DFT results

r2SCAN+rVV10 predicts that an m-Hf₀.₅Zr₀.₅O₂ (1̄01) slab in vacuum (P21/c, 8 cation layers) (alternating Hf and Zr planes, 3 O replaced by NH per 35 Å² cell on each surface) (remark: not checked against measurements; sensitive to the arrangement of H; the k-mesh can miss a band edge) has an average bulk-based EA of the two surfaces of 1.20 eV.